{"formula": "cesium thallium vanadium bromide CsTl2VBr8", "sg": "P2/m", "xc": "r2SCAN+rVV10", "nearest neighbours (V–Br) [Å]": 2.49, "nearest neighbours (Tl–Br) [Å]": 3.02, "nearest neighbours (Cs–Br) [Å]": 3.51}
{"formula": "HfTi2Ru intermetallic", "sg": "P4/mmm", "xc": "r²SCAN", "nearest neighbours (Ti–Ru) [Å]": 2.65, "nearest neighbours (Hf–Ti) [Å]": 2.98}
{"formula": "K2PuBr2Cl4", "sg": "C2/m", "xc": "r2SCAN+U", "nearest neighbours (Pu–Cl) [Å]": 2.60, "nearest neighbours (Pu–Br) [Å]": 2.77, "nearest neighbours (K–Cl) [Å]": 3.22}
{"formula": "Th4GeAsS2", "sg": "P2/m", "xc": "r2SCAN+rVV10", "nearest neighbours (Th–S) [Å]": 2.89, "nearest neighbours (Th–Ge) [Å]": 2.96, "nearest neighbours (Th–As) [Å]": 2.98}